Calculated properties

crystal  symmetry  functional  formation energy [eV atom⁻¹]
TeCl  No. 12  optPBE-vdW  -0.49
Hf₂ZrS₃Se₃  No. 156  DFT-LDA  -1.52